Calculated properties

Crystal; Symmetry; Functional; Formation enthalpy [eV/atom]; lab value
monoclinic Bi2Si2O7; C2/m; HSE; -2.1; -
monoclinic Tb3RhGe3; C2/m; r²SCAN; -1.0; -
Ga2GeTe; I-42d; HSE06+D3; -0.2; -
triclinic HgZrS2; P-1; rev-vdW-DF2; -1.2; -
trigonal Sr2MgH6; P-3; r²SCAN+rVV10; -0.6; -
tetragonal TiCu2P; I4_1/amd; r²SCAN; -0.6; -
In7AlP8; F-43m; r²SCAN+rVV10; -0.4; -
Ti5NbC5; Cm; r²SCAN; -1.0; -
monoclinic BaAlBO4; Cm; r²SCAN; -3.1; -
rhombohedral GdY2Ni9; R-3m; r²SCAN; -0.3; -
GaSb-I; -; r²SCAN+rVV10; -0.2; formation enthalpy = -41.8 kJ/mol, or -0.217 eV/atom (298 K)
tetragonal ZnBeSe2; I-42d; HSEsol; -0.9; -
orthorhombic MgSn2O5; Cmcm; HSE; -1.9; -
orthorhombic BaSiN2; Cmce; r²SCAN; -1.4; -
trigonal BaTa2O6; P-31m; r²SCAN; -3.3; -
cubic Ca2NiWO6; Fm-3m; r²SCAN+U; -2.5; -
cubic Ti4Rh7Si6; Im-3m; r²SCAN; -0.9; -
perovskite NaSbO3; Pnma; r²SCAN; -1.7; -
MgSc2Se4 spinel; -; r²SCAN; -1.8; -
antiperovskite Ca3GeN; -; GGA-PBEsol; -0.8; -
tetragonal RhSbO4; I4_1md; r²SCAN+U; -1.4; -
cubic K6SrCl8; Fm-3m; HSE; -2.2; -
orthorhombic Y3GaO6; Cmc2_1; r²SCAN0; -3.5; -
rhombohedral Pt2AgCd4; R-3m; r²SCAN; -0.3; -
monoclinic Cu2MgSiSe3S; Cm; r²SCAN+rVV10; -0.7; -
orthorhombic ErNiSn; Pnma; r²SCAN; -0.7; -
triclinic Cu5V2O10; P-1; r²SCAN+U; -1.4; -
hexagonal Cu3In; P6_3/mmc; GGA-PBEsol; 0.0; -
tetragonal Ta2B; I4/mcm; r²SCAN; -0.6; -
tetragonal CdIn4P4Se; I-4; r²SCAN+rVV10; -0.4; -
trigonal Ge2As2Te5; P-3m1; rev-vdW-DF2; 0.0; -
tetragonal Y2MnO4(AsO4); I-4m2; r²SCAN; -2.6; -